Simulation summary

Calculations on orthorhombic SrInP (Pnma) with r²SCAN yield a ρ_calc of 4.66 g/cm3, an energy above the convex hull of competing phases of 21 meV atom⁻¹, an E_coh per atom of 3.43 eV atom⁻¹ and a density of states at the Fermi level of 0.08 per eV per atom.
Calculations on monoclinic Zn2O(SO4) (C2/m) with r²SCAN+rVV10 yield a ρ_calc of 4.15 g/cm3, an energy above the convex hull of competing phases of 25 meV atom⁻¹ and an E_coh per atom of 4.16 eV atom⁻¹.
With r²SCAN+U, we obtain for InWO4 (Cmmm) a ρ_calc of 8.29 g/cm3 and an energy above the convex hull of competing phases of -34 meV atom⁻¹.
With r²SCAN, we obtain for ZnBe3O4 (I-42m) a ρ_calc of 4.10 g/cm3, an energy above the convex hull of competing phases of 83 meV atom⁻¹ and an E_coh per atom of 5.59 eV atom⁻¹.
With HSE06+D3, we obtain for rhombohedral (SF6)(SeF6)7 (R-3) a ρ_calc of 3.05 g/cm3 and an energy above the convex hull of competing phases of 0 meV atom⁻¹.
With vdW-DF-cx, we obtain for 2H-WSe2 (P63/mmc) a ρ_calc of 9.38 g/cm3 and an energy above the convex hull of competing phases of -564 meV atom⁻¹. In experiments on WSe2 (P63/mmc), the density is 9 g/cm³ (hexagonal).
Calculations on orthorhombic Y2Ir3Al5 (Ibam) with r²SCAN yield a ρ_calc of 8.29 g/cm3, an energy above the convex hull of competing phases of 42 meV atom⁻¹, an E_coh per atom of 5.70 eV atom⁻¹ and a density of states at the Fermi level of 0.42 per eV per atom.
With GGA-PBEsol, we obtain for trigonal HfZr2N3 (P-3m1) a ρ_calc of 9.56 g/cm3, an energy above the convex hull of competing phases of 20 meV atom⁻¹ and a density of states at the Fermi level of 0.31 per eV per atom.
Calculations on tetragonal BaHfN2 (P4/nmm) with GGA-PBEsol yield a ρ_calc of 8.15 g/cm3 and an energy above the convex hull of competing phases of -98 meV atom⁻¹.
With r²SCAN, we obtain for triclinic Sc7TaW12O48 (P1) a ρ_calc of 4.60 g/cm3, an energy above the convex hull of competing phases of 43 meV atom⁻¹ and an E_coh per atom of 6.67 eV atom⁻¹.
Calculations on cubic MgHfCu4 (F-43m) with r²SCAN yield a ρ_calc of 8.96 g/cm3, an energy above the convex hull of competing phases of 8 meV atom⁻¹, an E_coh per atom of 4.09 eV atom⁻¹ and a density of states at the Fermi level of 0.28 per eV per atom.
With r²SCAN, we obtain for monoclinic Sm2W3Si4 (P2_1/c) a ρ_calc of 10.38 g/cm3, an energy above the convex hull of competing phases of 11 meV atom⁻¹ and a density of states at the Fermi level of 0.31 per eV per atom.
Calculations on orthorhombic Zr3NiN (Cmcm) with r²SCAN yield a ρ_calc of 7.12 g/cm3, an energy above the convex hull of competing phases of -39 meV atom⁻¹, an E_coh per atom of 6.35 eV atom⁻¹ and a density of states at the Fermi level of 0.47 per eV per atom.
With r²SCAN+rVV10, we obtain for rhombohedral CrZr3S8 (R-3m) a ρ_calc of 3.67 g/cm3, an energy above the convex hull of competing phases of 114 meV atom⁻¹, an E_coh per atom of 5.33 eV atom⁻¹ and a density of states at the Fermi level of 0.57 per eV per atom.
With r²SCAN, we obtain for C14 YMg2 (P6_3/mmc) a ρ_calc of 2.92 g/cm3, an energy above the convex hull of competing phases of -6 meV atom⁻¹, an E_coh per atom of 2.62 eV atom⁻¹ and a density of states at the Fermi level of 0.90 per eV per atom.
With r²SCAN, we obtain for orthorhombic Cr3Ir7 (Amm2) a ρ_calc of 18.27 g/cm3, an energy above the convex hull of competing phases of 67 meV atom⁻¹, an E_coh per atom of 6.22 eV atom⁻¹ and a density of states at the Fermi level of 0.61 per eV per atom.